bare monoclinic HfO2(-111), N atom (in C2H6N; bonded to 2 C, and to Hf of the surface; N-C 1.45 to 1.46 Å, N-surface Hf 2.14 Å) of the adsorbed product of the step Hf(NMe2)3* → Hf(NMe2)2* + NMe2* (earlier: Hf(NMe2)4 dissociates at its bond to NMe2), coverage 0.76 per nm² by r²SCAN+rVV10 (remark: the product may have lower forms) => vertical distance above the highest heavy atom of the adsorbate-free surface 1.4 Å
H/Ge(100)-(2×1) (1 ML, one H per dimer atom), N atom (in C8H24N4Ta; bonded to 2 C and Ta; N-C 1.45 Å, N-Ta 1.97 Å; one of 3 alike) of the adsorbed product of the step Ge-H* + Ta(NMe2)5 → Ge-Ta(NMe2)4* + HNMe2, adsorbed at an areal density of 0.78/nm² by r²SCAN+rVV10 (remark: the product may have lower forms) => vertical distance above the highest heavy atom of the adsorbate-free surface 2.8 Å